| Crystal | Space group | Case | Method | Remark | Energy of formation [eV] |
|---|---|---|---|---|---|
| Ge7Si5 | P3m1 | neutral Si vacancy (site 4 of 5), 48-atom cell, Si-rich | PBEsol | doubtful | 2.11 |